Mn2Co3Ir (P3m1, #156) by DFT-r2SCAN -> largest local moment 3.60 Bohr magnetons, saturation magnetisation μ_0M_s 0.84 T, absolute DOS spin polarization at E_F 36 %, energy of the lowest non-ferromagnetic order relative to the ferromagnetic state -14 meV per magnetic atom
TiTa2Co9 (P6_3/mmc, #194), spin polarization neglected by DFT-r2SCAN -> formation enthalpy -0.06 eV atom⁻¹
(10-1) ZrNb3Mn4Si4 surface (Pm, #6) by DFT-r2SCAN -> specific surface energy 2.55 J m-2
Sc2CrMoN4 (C2, #5) by DFT-r2SCAN -> crystal density 5.87 g/cm^3, ΔE vs. competing phases 56 meV per atom, atomization energy per atom 5.94 eV atom⁻¹
SrBr2 (Pbca) by DFT-HSE06 -> computed minimum direct band gap 5.72 eV
Ti4MoNi3 (Im-3m, #229), pair: Mo Ni by a learned potential, in random cells that it relaxed and DFT didn't -> ordering energy ΔE_ord from a machine-learned interatomic potential, in cells optimised with that potential and not with DFT 8 meV per atom
BaMnO2 (P3121) by r²SCAN+U -> computed band gap 1.94 eV
Mn2SiTe4 (P-4m2, #115) by r²SCAN+rVV10 -> shear modulus μ 14 GPa, Young's modulus 35 GPa
OsSb2O7 (Pnma, #62) by r²SCAN+rVV10 -> largest local moment 0.81 Bohr magnetons, saturation magnetisation μ_0M_s 0.00 T, energy of the lowest non-ferromagnetic order relative to the ferromagnetic state -170 meV per magnetic atom
CsCuNi3O8 (P6_3/mmc, #194) by r²SCAN+U -> net magnetization 0.00 μB per atom
CuFeRh2O5 (Cmc2_1, #36) by r²SCAN+U -> net magnetization 0.00 μB per atom
LaAgRuO4 (Pmc2_1, #26) by DFT-r2SCAN -> crystal density 7.12 g/cm^3, ΔE vs. competing phases 33 meV per atom, atomization energy per atom 5.41 eV atom⁻¹, Fermi-level density of states 0.06 per eV per atom
Ca2RuSbO7 (Imma, #74) by DFT-r2SCAN -> crystal density 5.05 g/cm^3, ΔE vs. competing phases 21 meV per atom, atomization energy per atom 5.14 eV atom⁻¹
Ru2CuSn (Fm-3m) by DFT-r2SCAN -> crystal density 10.89 g/cm^3, ΔE vs. competing phases 205 meV per atom, atomization energy per atom 4.80 eV atom⁻¹, Fermi-level density of states 1.00 per eV per atom
PrZn3WN5 (P1) by DFT-r2SCAN (remark: 4f moments left out) -> net magnetization 0.00 μB per atom
BiTiO3 (P-1, #2) by r²SCAN+U+rVV10 -> net magnetization 0.00 μB per atom
CaTi2CN2 (P-3m1), (01-11) surface by DFT-r2SCAN -> specific surface energy 1.49 J m-2
CrNb9O7 (P4/mmm, #123) by r²SCANh -> volume 12.9 Å3/atom
Li3Mn4CuP4 (P4/nmm, #129) by DFT-r2SCAN -> formation enthalpy -0.67 eV atom⁻¹
(100) Mn22GaB6 surface (Imm2, #44) by DFT-r2SCAN -> specific surface energy 1.98 J m-2
CuOsO3 (I4_122, #98) by r²SCANh -> computed minimum direct band gap 0.54 eV, crystal density 7.94 g/cm^3
(110) Bi3ScMo2O12 surface (C2/c, #15) by DFT-r2SCAN -> specific surface energy 0.48 J m-2
BiGa3O6 (P-3), no spin by r²SCAN+rVV10 -> formation enthalpy -1.89 eV atom⁻¹
MoAu5P4 (P-1, #2) by r²SCAN+rVV10 -> formation enthalpy -0.16 eV atom⁻¹